First-principles data

## FrBiCl6 (space group R-3, #148)
SOGGA results
min. optical phonon freq. at Γ (imag. as negative): 31.10 cm^-1